Relaxed structures from a DFT study of these cases:
- an O vacancy with 2 La in place of 2 Hf beside it near the interface of amorphous HfO2 on amorphous InGaZnO4
- an O vacancy near the interface of amorphous HfO2 on amorphous InGaZnO4

They can include metastable forms and reference structures, such as a clean host or a free molecule. Learned potentials proposed many of the starting structures, and made any amorphous part.

A periodic cell (Ga20Hf38In20La2O159Zn20, charge +1, net moment 1 μB), relaxed in r2SCAN:
259
Lattice="11 0 0 0 11 0 0 0 26.3517" pbc="T T T"
O 7.855 1.01 0.099
O 6.006 8.351 0.051
In 1.683 9.261 0.299
O 4.311 5.681 0.433
O 5.154 0.057 0.52
Ga 0.815 4.325 0.749
O 3.405 8.234 0.736
O 10.295 5.532 0.849
In 9.489 2.145 0.941
Zn 5.212 2.024 1.038
O 0.2 7.905 1.153
Zn 6.957 7.431 1.513
O 7.535 9.732 1.575
O 7.134 5.367 1.671
In 1.844 1.013 1.945
In 4.849 9.523 1.874
In 9.645 9.569 1.885
O 0.717 10.259 1.887
O 0.728 2.828 2.007
O 1.794 5.353 2.009
Zn 7.235 0.57 2.093
O 3.624 2.119 2.206
Ga 8.943 5.477 2.234
O 8.768 7.425 2.237
In 3.613 6.551 2.266
O 6.617 2.389 2.368
Ga 0.641 6.766 2.529
O 9.249 0.792 2.638
O 9.195 3.63 2.663
O 5.364 7.686 2.763
O 3.191 10.409 2.848
Zn 2.899 3.727 2.909
Zn 6.18 4.175 2.933
O 1.974 7.807 3.181
O 4.469 4.825 3.447
O 5.814 10.838 3.413
O 10.417 5.912 3.636
Ga 1.608 9.599 3.599
Zn 4.203 0.911 3.726
In 0.077 3.842 3.808
Zn 8.127 2.42 3.876
O 10.301 9.275 3.931
O 1.226 0.604 4.102
O 7.662 5.979 4.476
In 9.107 7.593 4.494
In 10.191 0.367 4.594
O 1.963 3.995 4.597
In 5.79 7.189 4.744
Ga 6.842 10.375 4.834
O 3.674 6.787 4.922
O 6.735 3.286 4.987
O 7.295 8.648 4.979
O 8.165 0.688 5.205
O 10.186 2.608 5.191
O 3.718 1.747 5.383
In 3.657 4.768 5.533
O 2.057 9.414 5.456
Ga 7.268 4.81 5.848
In 2.026 0.622 6.103
Zn 5.41 2.161 6.056
Ga 3.002 7.975 6.109
O 5.967 0.107 6.287
O 5.65 5.6 6.285
O 9.946 7.524 6.429
O 10.972 10.751 6.474
O 4.768 8.465 6.647
Zn 0.417 8.802 6.738
Ga 10.644 3.037 6.93
Ga 7.734 0.976 7.073
O 8.361 4.897 7.326
O 0.098 4.754 7.363
O 1.842 7.395 7.396
Ga 4.894 10.13 7.425
O 3.295 4.398 7.54
Ga 9.796 6.086 7.51
O 1.013 1.922 7.619
O 9.196 2.167 7.748
O 6.471 2.26 7.656
Zn 5.597 6.975 7.673
O 3.171 10.724 7.699
Zn 1.771 5.556 8.043
O 8.489 10.597 8.034
In 10.426 0.393 8.413
O 7.205 7.277 8.666
O 0.663 9.568 8.788
In 7.792 3.48 8.854
O 5.804 10.405 8.957
O 4.481 6.436 9.123
Zn 2.058 2.273 9.173
Ga 4.232 4.512 9.201
O 10.26 6.666 9.246
In 7.569 9.202 9.224
Ga 2.444 10.017 9.274
Zn 5.486 1.308 9.432
O 3.973 2.653 9.574
O 6.113 4.501 9.908
Ga 10.917 8.318 9.94
O 2.417 5.338 10.033
O 3.688 8.93 10.07
O 7.156 1.956 10.21
O 2.22 0.493 10.29
O 10.142 0.958 10.371
Ga 3.156 7.117 10.393
O 9.034 3.967 10.516
In 6.312 6.61 10.511
O 9.331 9.044 10.528
Ga 9.651 5.689 10.7
O 1.404 7.867 10.933
O 1.334 2.744 10.96
O 6.569 8.787 11.095
O 5.083 0.572 11.324
In 8.334 0.659 11.251
Ga 4.94 9.728 11.303
Zn 0.69 0.651 11.515
O 8.198 6.425 11.55
In 3.468 1.839 11.592
Zn 6.782 3.346 11.596
Ga 1.729 4.413 11.592
O 4.511 6.757 11.694
O 0.033 5.256 11.828
O 3.504 3.938 12.147
In 9.925 3.225 12.349
In 8.582 8.429 12.453
O 0.534 10.017 12.585
O 7.975 2.174 12.78
Ga 4.414 5.356 12.804
Ga 1.131 8.324 12.799
O 8.318 10.512 12.932
O 6.17 4.582 12.953
O 4.379 9.328 13.012
O 10.803 1.551 13.178
O 10.449 7.554 13.264
O 2.748 1.084 13.391
O 2.076 6.819 13.399
O 1.182 3.976 13.546
Zn 7.825 5.768 13.542
O 9.44 4.586 13.894
O 7.368 7.6 13.884
Zn 10.347 10.666 13.891
Hf 0.216 5.791 14.056
Zn 5.894 8.74 14.053
Zn 3.345 10.411 14.203
Hf 1.408 2.171 14.398
Hf 7.538 0.918 14.473
O 4.314 5.588 14.64
O 5.708 2.143 14.874
O 1.985 8.991 14.859
Hf 5.712 4.138 15.062
O 6.325 10.493 15.095
Hf 3.031 7.242 15.267
O 9.111 10.872 15.364
O 7.372 5.087 15.472
O 0.797 0.382 15.607
O 8.442 2.318 15.685
O 1.594 5.82 15.692
O 4.821 8.17 15.651
O 2.777 2.733 15.813
O 10.111 6.046 15.831
O 0.066 2.833 15.875
Hf 9.219 4.201 16.14
O 3.856 10.824 16.105
Hf 4.479 1.667 16.528
Hf 10.041 1.195 16.56
Hf 1.258 9.715 16.746
O 5.209 3.917 16.936
O 7.402 8.736 16.887
Hf 5.591 9.7 16.885
O 10.749 8.347 17.067
O 2.346 7.877 17.199
Hf 0.529 6.435 17.346
La 6.863 6.538 17.354
Hf 1.693 3.379 17.456
O 10.841 4.38 17.562
O 5.805 0.927 17.794
O 8.315 4.639 17.894
O 10.506 10.706 17.897
Hf 9.04 9.079 18.041
O 4.99 7.924 18.068
O 9.389 2.129 18.265
O 3.406 2.262 18.259
O 2.043 5.199 18.287
O 2.292 10.351 18.329
O 0.992 2.051 18.742
O 8.016 10.687 18.725
O 8.307 7.391 18.898
O 5.109 9.951 18.941
Hf 3.377 8.647 19.162
La 5.205 3.583 19.261
Hf 9.819 3.974 19.293
O 10.699 6.115 19.268
Hf 9.658 0.658 19.686
Hf 2.525 0.948 19.704
O 1.628 7.83 19.831
Hf 6.399 0.36 19.965
O 9.967 9.011 19.992
O 7 2.407 20.166
O 3.602 5.008 20.244
Hf 1.596 5.734 20.304
O 4.577 1.439 20.495
O 8.693 4.996 20.62
Hf 9.325 6.977 20.614
O 0.479 0.326 20.692
O 0.51 4.097 20.701
O 2.887 10.069 20.715
O 9.656 2.434 20.795
O 4.171 7.75 20.847
O 8.221 0.234 21.099
Hf 0.736 9.227 21.158
O 6.055 4.827 21.341
O 2.345 2.162 21.425
O 6.033 10.005 21.595
Hf 7.643 3.545 21.751
O 0.027 7.144 21.783
Hf 0.404 2.342 21.882
Hf 4.384 5.838 21.883
O 7.973 7.711 21.956
O 2.331 5.981 22.174
Hf 4.138 9.244 22.339
Hf 7.971 9.739 22.433
Hf 4.155 2.166 22.474
O 10.12 9.584 22.623
O 2.034 8.738 22.686
O 6.201 2.468 22.914
O 3.992 0.221 22.95
O 4.024 4.182 23.143
O 8.225 5.152 23.178
O 5.121 7.446 23.194
O 8.816 2.682 23.302
O 0.611 0.841 23.49
Hf 1.302 7.039 23.505
O 0.425 3.424 23.565
Hf 7.166 6.803 23.722
O 8.502 0.076 24.081
O 7.323 8.803 24.152
O 3.287 2.091 24.428
Hf 9.63 4.262 24.38
O 10.769 6.059 24.511
Hf 10.396 10.436 24.451
O 6.081 0.294 24.611
Hf 7.343 1.916 24.58
O 3.892 9.245 24.581
O 2.813 6.36 24.708
O 5.733 5.705 24.787
Hf 4.095 0.186 25.022
O 0.532 8.617 24.958
Hf 1.181 2.034 25.052
Hf 3.94 4.288 25.177
Hf 4.445 7.362 25.397
O 8.235 6.563 25.463
O 8.19 3.539 25.661
O 5.499 3.069 25.784
Hf 7.241 10.011 25.838
O 10.785 0.788 25.976
O 10.7 3.283 25.954
O 2.201 3.701 26.032
Hf 10.022 7.258 25.962
O 9.284 9.293 26.009
O 2.336 0.348 26.177
Zn 6.758 4.766 26.224

A periodic cell (Ga20Hf38In20La2O159Zn20), relaxed in r2SCAN:
259
Lattice="11 0 0 0 11 0 0 0 26.3517" pbc="T T T"
O 7.878 1.02 0.101
O 6.012 8.384 0.059
In 1.688 9.294 0.286
O 4.32 5.711 0.436
O 5.163 0.092 0.543
Ga 0.836 4.34 0.747
O 3.405 8.259 0.738
In 9.517 2.145 0.929
O 10.323 5.565 0.851
Zn 5.212 2.049 1.05
O 0.192 7.939 1.151
Zn 6.966 7.443 1.501
O 7.56 9.745 1.572
O 7.148 5.379 1.658
In 4.853 9.539 1.869
In 9.658 9.575 1.881
O 0.724 10.281 1.893
In 1.858 1.031 1.952
O 0.739 2.843 2.011
O 1.803 5.369 2.015
Zn 7.24 0.583 2.084
O 3.631 2.14 2.232
Ga 8.957 5.491 2.22
In 3.615 6.577 2.253
O 8.762 7.432 2.271
O 6.614 2.403 2.393
Ga 0.636 6.781 2.516
O 9.249 0.82 2.653
O 9.204 3.647 2.652
O 5.37 7.701 2.765
Zn 2.909 3.756 2.917
Zn 6.182 4.201 2.917
O 3.197 10.425 2.862
O 1.968 7.82 3.181
O 5.825 10.846 3.423
O 4.481 4.855 3.462
O 10.425 5.923 3.638
Ga 1.61 9.613 3.6
Zn 4.214 0.922 3.739
In 0.077 3.852 3.808
Zn 8.128 2.436 3.869
O 10.294 9.286 3.937
O 1.217 0.623 4.112
O 7.651 5.975 4.496
In 9.1 7.595 4.5
In 10.182 0.373 4.604
O 1.964 4.007 4.605
In 5.786 7.183 4.744
O 3.67 6.81 4.937
Ga 6.832 10.373 4.854
O 6.747 3.276 5.022
O 7.283 8.645 5
O 8.156 0.684 5.222
O 10.172 2.631 5.197
O 3.719 1.747 5.401
In 3.646 4.791 5.548
O 2.049 9.433 5.457
Ga 7.26 4.811 5.872
In 2.013 0.632 6.108
Zn 5.413 2.164 6.066
Ga 2.991 7.999 6.12
O 5.961 0.097 6.321
O 5.638 5.602 6.301
O 9.922 7.527 6.443
O 10.956 10.758 6.495
O 4.75 8.474 6.686
Zn 0.387 8.811 6.759
Ga 10.622 3.06 6.938
Ga 7.728 0.978 7.081
O 0.077 4.773 7.397
O 8.351 4.893 7.353
O 1.821 7.427 7.4
Ga 9.768 6.107 7.549
Ga 4.873 10.136 7.464
O 0.988 1.934 7.612
O 3.273 4.458 7.557
O 6.46 2.254 7.685
Zn 5.571 6.974 7.695
O 3.146 10.735 7.712
O 9.184 2.168 7.754
O 8.471 10.593 8.043
Zn 1.745 5.598 8.073
In 10.397 0.408 8.443
O 7.213 7.263 8.648
O 0.607 9.566 8.814
In 7.793 3.474 8.891
O 5.777 10.404 9.011
Zn 2.023 2.287 9.163
Ga 4.211 4.518 9.224
O 4.5 6.436 9.187
In 7.573 9.184 9.227
O 10.265 6.695 9.278
Ga 2.389 10.004 9.264
Zn 5.499 1.368 9.416
O 3.935 2.654 9.531
O 6.099 4.476 9.94
Ga 10.9 8.344 10.028
O 3.67 8.922 10.001
O 2.405 5.381 10.059
O 7.178 1.948 10.242
O 2.158 0.475 10.291
O 10.082 0.954 10.413
O 9.063 3.963 10.506
In 6.336 6.587 10.513
Ga 3.156 7.14 10.461
O 9.286 9.053 10.573
Ga 9.655 5.687 10.717
O 1.299 2.757 10.932
O 1.411 7.919 10.997
O 6.527 8.76 11.065
Ga 4.952 9.804 11.141
O 5.079 0.639 11.283
In 8.29 0.613 11.335
Zn 0.645 0.595 11.541
In 3.414 1.811 11.56
Ga 1.721 4.411 11.595
O 8.205 6.423 11.553
Zn 6.77 3.297 11.657
O 0.029 5.237 11.838
O 4.539 6.766 11.771
O 3.515 3.898 12.06
In 9.939 3.173 12.326
In 8.593 8.434 12.522
O 0.309 9.94 12.53
O 7.977 2.158 12.828
Ga 4.447 5.259 12.765
O 4.339 9.405 12.846
Ga 1.091 8.323 12.902
O 6.185 4.553 12.998
O 8.064 10.475 13.009
O 10.828 1.528 13.193
O 2.718 0.991 13.34
O 10.408 7.498 13.306
O 2.023 6.717 13.362
O 1.219 3.92 13.518
Zn 7.844 5.704 13.572
Zn 5.613 8.258 13.591
O 7.283 7.529 13.818
O 9.454 4.524 13.889
Hf 0.204 5.721 14.049
Zn 10.402 10.68 13.994
Zn 3.333 10.321 14.192
Hf 1.481 2.143 14.411
Hf 7.506 0.94 14.572
O 4.24 5.542 14.569
O 1.913 8.9 14.694
O 5.699 2.26 14.962
Hf 5.657 4.219 15.193
Hf 2.969 7.135 15.21
O 4.745 8.133 15.361
O 9.065 10.838 15.383
O 0.783 0.309 15.536
O 7.401 5.087 15.512
O 8.503 2.307 15.679
O 1.585 5.684 15.681
O 6.166 10.921 15.659
O 2.925 2.629 15.781
O 10.123 6.01 15.832
O 0.16 2.774 15.894
Hf 9.236 4.191 16.173
O 3.633 10.624 16.15
Hf 4.593 1.369 16.52
Hf 10.068 1.164 16.563
Hf 1.317 9.692 16.747
O 7.39 8.56 16.827
Hf 5.548 9.337 16.793
O 10.763 8.314 17.032
O 5.235 4.448 17.061
O 2.305 7.836 17.074
Hf 0.556 6.404 17.334
Hf 1.772 3.336 17.428
O 10.879 4.338 17.561
La 6.822 6.36 17.568
O 10.557 10.662 17.846
O 8.368 4.542 17.949
O 5.917 1.512 17.996
O 4.912 7.68 17.969
Hf 9.039 9.03 17.97
O 3.426 2.15 18.184
O 9.446 2.064 18.266
O 2.081 5.154 18.275
O 2.232 10.27 18.402
O 8.043 10.664 18.604
O 5.067 10.122 18.679
O 1.04 2.084 18.774
O 8.338 7.409 18.949
Hf 3.554 8.617 19.147
La 5.239 3.514 19.202
Hf 9.906 3.901 19.308
O 10.754 6.111 19.255
Hf 9.727 0.561 19.672
Hf 2.592 0.911 19.687
Hf 6.406 0.415 19.786
O 1.755 7.801 19.796
O 10.04 9.035 19.933
O 7.053 2.422 20.243
O 3.625 4.974 20.261
Hf 1.656 5.716 20.282
O 4.606 1.44 20.513
O 8.789 4.973 20.639
Hf 9.382 6.966 20.613
O 0.566 0.29 20.68
O 0.549 4.1 20.736
O 3.009 10.056 20.719
O 9.75 2.347 20.769
O 4.291 7.749 20.834
O 8.234 0.181 20.993
Hf 0.833 9.2 21.078
O 6.113 4.881 21.337
O 2.392 2.147 21.415
O 6.043 9.997 21.54
Hf 7.651 3.585 21.751
O 0.086 7.18 21.753
Hf 0.463 2.316 21.865
Hf 4.423 5.842 21.86
O 8.015 7.714 21.948
O 2.373 6.011 22.162
Hf 4.206 9.274 22.325
Hf 7.971 9.751 22.378
Hf 4.194 2.174 22.46
O 10.132 9.602 22.588
O 2.075 8.756 22.668
O 4.041 0.241 22.966
O 6.225 2.507 22.953
O 4.06 4.197 23.142
O 8.263 5.188 23.207
O 5.138 7.456 23.212
O 8.854 2.698 23.276
O 0.657 0.836 23.487
Hf 1.339 7.067 23.481
O 0.464 3.412 23.562
Hf 7.185 6.83 23.719
O 8.516 0.102 24.045
O 7.327 8.833 24.129
O 3.307 2.108 24.43
Hf 9.676 4.258 24.352
Hf 10.414 10.443 24.397
O 10.789 6.077 24.486
O 6.105 0.314 24.631
Hf 7.39 1.919 24.559
O 3.91 9.27 24.597
O 2.827 6.378 24.713
O 5.759 5.726 24.8
O 0.556 8.637 24.942
Hf 4.118 0.209 25.029
Hf 1.206 2.047 25.047
Hf 3.959 4.306 25.171
Hf 4.46 7.382 25.387
O 8.243 6.628 25.481
O 8.223 3.546 25.641
O 5.506 3.104 25.816
Hf 7.27 10.02 25.824
Hf 10.047 7.278 25.932
O 10.797 0.804 25.955
O 10.726 3.307 25.955
O 2.226 3.713 26.042
O 9.306 9.314 25.986
O 2.355 0.37 26.192
Zn 6.786 4.763 26.208

A periodic cell (Ga20Hf38In20La2O159Zn20), relaxed in r2SCAN:
259
Lattice="11 0 0 0 11 0 0 0 26.3517" pbc="T T T"
O 7.867 1.072 0.104
O 5.95 8.478 0.108
In 1.67 9.366 0.228
O 5.176 0.158 0.508
O 4.293 5.807 0.459
O 3.36 8.317 0.723
Ga 0.879 4.365 0.767
In 9.522 2.19 0.932
O 10.339 5.603 0.865
Zn 5.255 2.098 1.042
O 0.162 8.005 1.119
Zn 6.976 7.522 1.506
O 7.591 9.786 1.551
O 7.167 5.443 1.658
In 4.835 9.594 1.833
In 9.674 9.61 1.868
O 0.733 10.338 1.86
In 1.884 1.079 1.954
O 0.758 2.883 2.038
O 1.812 5.416 2.022
Zn 7.26 0.614 2.101
O 3.664 2.187 2.224
Ga 8.968 5.536 2.247
In 3.606 6.648 2.285
O 8.768 7.48 2.299
O 6.624 2.438 2.419
Ga 0.617 6.825 2.471
O 9.257 0.858 2.65
O 9.213 3.686 2.666
O 5.37 7.766 2.768
Zn 2.929 3.795 2.919
Zn 6.181 4.251 2.853
O 3.2 10.475 2.857
O 1.942 7.863 3.164
O 5.841 10.873 3.417
O 4.504 4.891 3.455
O 10.441 5.965 3.638
Ga 1.599 9.655 3.587
Zn 4.244 0.967 3.73
In 0.091 3.897 3.825
Zn 8.128 2.491 3.889
O 10.322 9.326 3.928
O 1.217 0.652 4.107
O 7.677 5.993 4.507
In 9.119 7.633 4.509
In 10.182 0.407 4.605
O 1.987 4.04 4.607
In 5.811 7.207 4.73
O 3.685 6.844 4.899
Ga 6.828 10.397 4.864
O 7.298 8.673 5.005
O 6.766 3.286 5.077
O 8.159 0.7 5.237
O 10.187 2.654 5.201
O 3.738 1.771 5.398
O 2.063 9.464 5.444
In 3.672 4.827 5.541
Ga 7.272 4.839 5.89
In 2.024 0.658 6.093
Zn 5.418 2.188 6.097
Ga 2.999 8.022 6.089
O 5.65 5.648 6.295
O 5.967 0.102 6.351
O 9.922 7.539 6.457
O 10.96 10.761 6.491
O 4.749 8.493 6.69
Zn 0.398 8.811 6.752
Ga 10.635 3.063 6.948
Ga 7.727 0.987 7.096
O 0.089 4.78 7.388
O 8.357 4.906 7.382
O 1.828 7.42 7.354
O 3.303 4.478 7.546
Ga 4.86 10.149 7.484
O 1 1.936 7.618
Ga 9.781 6.114 7.561
O 6.464 2.261 7.722
Zn 5.559 7.002 7.708
O 3.14 10.78 7.704
O 9.195 2.165 7.758
Zn 1.762 5.601 8.056
O 8.453 10.6 8.074
In 10.401 0.395 8.43
O 7.216 7.276 8.652
O 0.592 9.53 8.814
In 7.833 3.471 8.923
O 5.745 10.421 9.055
Zn 2.029 2.242 9.186
Ga 4.209 4.511 9.234
O 4.547 6.402 9.22
Ga 2.363 9.993 9.22
O 10.302 6.677 9.293
In 7.59 9.179 9.264
Zn 5.518 1.434 9.436
O 3.926 2.671 9.554
O 3.666 8.865 9.809
O 6.128 4.435 9.985
O 2.419 5.379 10.056
Ga 10.931 8.318 10.067
O 2.184 0.431 10.309
O 7.236 1.928 10.257
O 10.148 0.892 10.407
O 9.155 3.925 10.509
In 6.37 6.547 10.51
Ga 3.171 7.146 10.465
O 9.308 9.018 10.61
Ga 9.697 5.661 10.731
Ga 4.909 9.885 10.941
O 1.339 2.724 10.962
O 1.435 7.884 11.053
O 6.476 8.77 11.062
In 8.358 0.605 11.339
O 5.097 0.711 11.288
O 8.231 6.391 11.538
Zn 0.67 0.511 11.571
In 3.394 1.807 11.617
Ga 1.722 4.401 11.591
Zn 6.729 3.255 11.691
O 4.556 6.735 11.796
O 0.063 5.247 11.878
O 3.485 3.911 12.124
In 9.936 3.182 12.393
O 4.086 9.401 12.52
In 8.628 8.373 12.557
O 0.4 9.895 12.63
O 7.959 2.129 12.848
Ga 4.415 5.261 12.851
Ga 1.13 8.246 12.988
O 8.271 10.461 13.028
O 6.154 4.514 13.056
Zn 5.469 8.207 13.148
O 10.782 1.475 13.192
O 2.738 0.983 13.42
O 10.421 7.446 13.378
O 1.139 3.844 13.544
O 2.047 6.653 13.502
Zn 7.8 5.72 13.636
O 7.15 7.527 13.694
O 9.394 4.531 13.918
Zn 10.305 10.636 13.979
Hf 0.235 5.648 14.116
Zn 3.302 10.165 14.091
Hf 1.408 2.067 14.451
Hf 7.534 0.928 14.569
O 4.249 5.512 14.668
O 1.864 8.809 14.847
O 4.578 8.31 14.878
O 5.717 2.224 15.032
Hf 5.675 4.198 15.246
O 6.154 10.732 15.284
Hf 3.04 7.076 15.438
O 9.049 10.832 15.471
O 0.742 0.297 15.573
O 7.349 5.156 15.618
O 8.48 2.297 15.762
O 2.827 2.607 15.821
O 1.591 5.549 15.818
O 10.104 5.913 15.872
O 0.115 2.805 15.956
O 3.655 10.56 16.085
Hf 9.127 4.187 16.273
Hf 4.442 1.32 16.424
Hf 5.479 9.233 16.417
Hf 10.064 1.159 16.659
O 7.256 8.328 16.713
Hf 1.152 9.619 16.733
O 10.633 8.204 16.929
O 5.168 4.324 17.109
O 4.497 7.409 17.175
O 2.086 7.727 17.223
Hf 0.439 6.325 17.362
Hf 1.688 3.288 17.488
O 10.675 4.235 17.806
La 6.512 6.303 17.842
Hf 8.889 8.891 17.794
O 10.471 10.519 17.814
O 5.783 0.971 17.864
O 8.121 4.419 18.015
O 3.431 2.089 18.176
O 2.263 10.131 18.305
O 9.264 1.821 18.379
O 1.009 1.791 18.538
O 2.005 5.066 18.544
O 5.165 9.435 18.557
O 7.949 10.432 18.572
Hf 3.45 8.259 18.87
La 5.642 3.047 19.017
O 8.18 7.428 18.973
O 10.662 6.332 19.241
Hf 9.496 3.628 19.486
Hf 2.592 0.754 19.574
Hf 9.644 0.271 19.719
Hf 6.191 10.774 19.704
O 1.727 7.759 19.849
O 10.014 9.057 19.936
O 4.349 6.872 20.051
O 7.555 3.042 20.281
Hf 1.272 5.713 20.328
O 4.822 1.165 20.395
O 0.686 0.148 20.595
Hf 9.302 7.081 20.626
O 3.13 9.832 20.606
O 0.345 3.975 20.701
O 9.862 1.975 20.823
O 8.858 5.117 20.786
O 7.954 0.112 20.91
O 4.538 3.932 20.856
Hf 0.864 9.14 21.036
O 2.442 2.049 21.242
O 5.931 9.67 21.46
Hf 0.539 2.176 21.825
Hf 4.416 5.762 21.776
O 0.061 7.127 21.757
Hf 7.572 3.953 22.027
O 2.352 5.928 22.029
O 8.041 7.843 21.997
O 6.389 5.589 22.06
Hf 4.228 2.4 22.302
Hf 4.104 9.402 22.39
O 10.031 9.686 22.543
Hf 7.91 9.826 22.455
O 2.053 8.737 22.657
O 4.117 0.325 22.889
O 6.209 2.646 22.965
O 4.851 7.499 23.083
O 8.8 2.804 23.293
O 4.025 4.298 23.273
O 8.473 5.352 23.374
O 0.717 0.788 23.469
O 0.503 3.352 23.518
Hf 1.372 7.023 23.475
Hf 7.094 6.853 23.607
O 8.493 0.143 24.057
O 7.088 8.876 24.111
O 3.286 2.146 24.322
Hf 9.805 4.232 24.373
Hf 10.403 10.463 24.382
O 10.863 6.072 24.531
O 6.116 0.389 24.593
Hf 7.359 2.011 24.604
O 3.843 9.392 24.615
O 2.8 6.417 24.732
O 5.737 5.867 24.847
O 0.536 8.656 24.885
Hf 4.136 0.346 24.972
Hf 1.259 2.054 25.032
Hf 4.01 4.375 25.256
Hf 4.419 7.48 25.377
O 8.188 6.729 25.521
O 8.294 3.596 25.692
O 5.563 3.125 25.779
Hf 7.244 10.067 25.818
O 10.783 0.828 25.91
Hf 10.024 7.302 25.908
O 9.275 9.341 25.922
O 10.801 3.319 25.974
O 2.278 3.703 26.078
Zn 6.979 4.99 26.134
O 2.37 0.456 26.176
